Computed values

Ag1 Pd1 Zn3 (C2/c, #15)
functional: LDA
density of states N(E) averaged over approximately E_F ± 0.2 eV: 0.279 states/eV per atom

CoSi (cobalt monosilicide) (P21/c, #14)
functional: vdW-DF-cx
density of states N(E) averaged over approximately E_F ± 0.2 eV: 0.171 states/eV per atom

V2W3CN4 (P3m1)
functional: HSE
density of states N(E) averaged over approximately E_F ± 0.2 eV: 0.332 states/eV per atom

Co3 Ta1 Ti4 (P4/mmm, #123)
functional: PBEsol+SOC
density of states N(E) averaged over approximately E_F ± 0.2 eV: 1.053 states/eV per atom

Se4 Sn3 Te2 (P-3m1, #164), uniaxial [11-20] strain of +1.6%, laterally clamped
functional: rVV10
density of states N(E) averaged over approximately E_F ± 0.2 eV: 0.381 states/eV per atom
strain energy per atom: 1.552 meV per atom
uniaxial stress σ (positive in tension): 1.059 GPa

Ru6 Si1 Zn1 (P4/mmm, #123), cell parameters taken from Fe6ZnSi
functional: HSE
density of states N(E) averaged over approximately E_F ± 0.2 eV: 0.569 states/eV per atom

Co4 Rh1 (I4/m, #87)
functional: LDA
density of states N(E) averaged over approximately E_F ± 0.2 eV: 1.538 states/eV per atom
spin polarization near the Fermi level: -37.49 %
largest single-site spin moment (m_max): 1.665 μ_B

Zr2MoCN (C2)
functional: HSE12s
density of states N(E) averaged over approximately E_F ± 0.2 eV: 0.263 states/eV per atom

Ba1 Cd2 (Fd-3m, #227), cell parameters taken from BaIn2
functional: MS-PBEl
density of states N(E) averaged over approximately E_F ± 0.2 eV: 0.942 states/eV per atom

Ca1 Cu1 Ni1 P2 (I-4m2, #119)
functional: GGA-PBEsol
density of states N(E) averaged over approximately E_F ± 0.2 eV: 0.257 states/eV per atom
Hill shear modulus: 74.70 GPa
aggregate Young's modulus Y (VRH): 185.8 GPa
second-order elastic constant C11: 224.2 GPa
second-order elastic constant C12: 48.16 GPa
second-order elastic constant C13: 80.45 GPa

TiNb2Si2C5 (P3m1)
functional: HSEsol
density of states N(E) averaged over approximately E_F ± 0.2 eV: 0.324 states/eV per atom

Co1 Fe1 V1 Zn1 (F-43m, #216)
functional: PBEsol+SOC
density of states N(E) averaged over approximately E_F ± 0.2 eV: 0.303 states/eV per atom